- Ga$_5$AlAs$_2$Sb$_4$ (space group Pmm2), neutral hydrogen at an interstitial site ($\mathrm{H_{i}}$), 24 atoms per supercell, pure elements as reference: PET-OMat-S (machine-learned potential) formation energy 1.04 eV
- Hf$_5$TiN$_6$ (space group R32), hafnium-site sodium ($\mathrm{Na_{Hf}}$) (site 1 of 2), substitution level 1/20: HSE06 density of states within about 0.4 eV of the Fermi level 0.201 states/eV per atom
- ZrTa$_2$C (space group Cmmm), (100) slab, thickness t = 4.8 Å: SevenNet-l3i5 (machine-learned potential) surface energy 1.42 J/m2
- In$_2$Al$_2$Ga$_2$Te$_5$Se (space group Cm): HSE06+D3 density 4.932 g/cm³, mean distance to the nearest neighbour 2.613 Å, lattice constant a 18.00 Å, lattice constant b 4.106 Å, lattice constant c 10.73 Å, β of the conventional cell 104.6 °
- In$_5$NAs$_3$Sb (space group R3m): PBEsol bulk modulus 57 GPa
- Au$_3$In$_5$Sb (space group Imm2), (100) slab, thickness t = 9.3 Å: PBEsol work function 4.38 eV
- niobium hemicarbide (space group P$\bar{3}$m1), niobium-site copper ($\mathrm{Cu_{Nb}}$), substitution level 1/18: HSE06 density of states within about 0.4 eV of the Fermi level 0.278 states/eV per atom
- MnAsSe$_2$S$_2$ (space group P$\bar{1}$): mBEEF (remark: doubtful: it includes the strain energy of another functional's geometry) formation energy -0.28 eV/atom
- Ti$_4$Rh$_5$Al (space group P4/mmm), (110) slab, thickness t = 8.2 Å: AM05 density of states within about 0.2 eV of the Fermi level 0.951 states/eV per atom
- FeCo4Pt, (10-10) film, about 10 Å thick, with Mn for the outermost Co: HSE06 density of states within about 0.2 eV of the Fermi level 0.346 states/eV per atom, spin polarisation near the Fermi level -43.46 %, largest spin moment on one atom 4.068 μB
- Sc$_7$Ge$_2$Te$_2$ (space group Imm2), (010) slab, thickness t = 20.6 Å: r2SCAN+rVV10 work function 3.82 eV
- BaAlGe (space group P6$_3$/mmc), neutral germanium vacancy ($\mathrm{V_{Ge}}$), periodic cell with 48 atoms: r²SCAN density of states within about 0.4 eV of the Fermi level 0.494 states/eV per atom
- SrMgPdAg (space group R3m): r²SCAN lattice constant a 4.618 Å, lattice constant c 15.99 Å
- LiCdBO3 (space group P-1): HSE06 calculated band gap 4.24 eV
- MnNi$_3$ (space group P6$_3$/mmc), (0001) slab, thickness t = 4.0 Å: r²SCAN surface energy 2.09 J/m2
- Ca$_2$Ru$_2$O$_7$ (space group I4$_1$/amd), ruthenium-site indium ($\mathrm{In_{Ru}}$), substitution level 1/8: r²SCAN substitution energy 0.39 eV
- BaCaIrZn$_6$ (space group P3m1): LDA+SOC density of states within about 0.4 eV of the Fermi level 0.466 states/eV per atom
- Sc$_4$Ni$_2$ZnGa (space group R$\bar{3}$m): HSE06 density of states within about 0.4 eV of the Fermi level 0.519 states/eV per atom
- V3Mo3Al (space group P-1), (001) surface, 11.4 Å film: HSE12 calculated band gap 0.00 eV
- Ni5As (space group C2/m), (110) surface, 4.1 Å film: r2SCAN+rVV10 density of states within about 0.2 eV of the Fermi level 1.793 states/eV per atom
- Sr$_3$InAlSi$_2$ (space group Imm2), (010) slab, thickness t = 11.9 Å: SOGGA work function 3.29 eV
- Hf6GaSb2 (space group P-62m), (10-10) surface, 6.5 Å film: MACE-MPA-0 (machine-learned potential) surface energy 1.35 J/m2
- Ca$_2$AuO$_2$Br (space group R$\bar{3}$m), (11$\bar{2}$0) slab, thickness t = 3.8 Å: HSE06 ionization energy 5.25 eV
- Co2Pt2Cu (space group Imm2), (010) surface, 5.4 Å film: GAM (remark: doubtful: it includes the strain energy of another functional's geometry) surface energy 1.82 J/m2
- ZnCdW2Se8 (space group P2): PET-OMat-S (machine-learned potential) bulk modulus 46 GPa
- Ba$_4$SrGaAl$_5$ (space group P$\bar{6}$m2), neutral barium vacancy ($\mathrm{V_{Ba}}$) (16-fold site), 44 atoms per supercell, pure elements as reference: r²SCAN formation energy 1.46 eV
- ZrCo$_6$Ge$_6$ (space group Immm), germanium-site silicon ($\mathrm{Si_{Ge}}$) (site 3 of 3), substitution level 1/12: HSE06 density of states within about 0.4 eV of the Fermi level 0.335 states/eV per atom
- Ca2LaBiO6 (space group R-3): HSE06 calculated widest gap near the Fermi level 4.060 eV, calculated gap between filled and empty levels 4.060 eV
- HfVAu$_4$ (space group P4/mmm): HSE06 density of states within about 0.2 eV of the Fermi level 0.284 states/eV per atom, spin polarisation near the Fermi level 29.97 %, largest spin moment on one atom 2.296 μB
- Mn$_8$GaGe$_3$ (space group Amm2): SevenNet-l3i5 (machine-learned potential) (remark: doubtful: it relaxed to a cell whose proportions differ from the given one's by over 8%) bulk modulus 158 GPa
- Ta$_3$WIr$_4$ (space group Pmmm), iridium-site palladium ($\mathrm{Pd_{Ir}}$) (next to 4 Ir, 6 Ta and 2 W), substitution level 1/16: r2SCAN+SOC density of states within about 0.4 eV of the Fermi level 0.603 states/eV per atom
- Ti3Ag3S8 (space group R-3m), neutral Ti interstitial, 28-atom cell, from the pure elements: PBEsol (remark: doubtful: the cells may differ in a second way, such as a distortion that only some of them made, so their differences needn't come from the stated change) formation energy -2.98 eV